First-principles data

| Compound | Symmetry | Theory | V/N [Å³/atom] |
|---|---|---|---|
| Na2NiF6 | Fm-3m | r2SCAN+U | 11.7 |
| potassium indium bromide (K4InBr5) | I4/m, tetragonal | vdW-DF-cx | 35.7 |
| CaLu2C6 | C2/m | r²SCAN | 13.4 |
| 6H-BaGeO3 | P6_3/mmc, hexagonal | r²SCAN | 12.4 |